bare Cu(111) slab, reaction CoCp(CO)2 → Co(C5H5)(CO)* + CO* (CoCp(CO)2 = dicarbonyl(cyclopentadienyl)cobalt) at a full inhibitor layer of butanethiol (bound by BuSH → C4H9S* + ½ H2; 6.1 per nm²), less one molecule per cell,, 1.48 nm² supercell by r2SCAN+rVV10 (remark: not checked against measurements; the top may be a constrained point on the way into the layer) -> E<sub>TS</sub> − E(separated reactants) 0.93 eV, activation barrier from the adsorbed state 1.43 eV, inhibitor-induced shift in transition-state energy (inhibited minus uninhibited surface, each at its best site) 2.00 eV
OH-terminated amorphous HfO<sub>2</sub> (6.7 OH nm⁻²), reaction Hf(NMe2)4 → HfC8H24N4(H)* (in which the surface's O-H bond parts, with what it took from the surface in brackets; Hf(NMe2)4 = tetrakis(dimethylamido)hafnium) at a full inhibitor layer of phenylphosphonic acid (bound by PhPO3H2 + OH* → PC6H5O3* + H* + H2O; 3.3 per nm²), less one molecule per cell,, 1.19 nm² supercell by HSE06-D3(BJ)//r2SCAN+rVV10 (remark: not checked against measurements; one patch of a glass that a learned potential made; the top may be a constrained point on the way into the layer) -> E<sub>TS</sub> − E(separated reactants) -0.66 eV